Calculated properties

formula  space group  system  method  adsorption energy of whole H2S by a learned potential, which relaxed the structures [eV]
ScNiGe3  Cmmm  (131) surface  PET-MAD  -0.82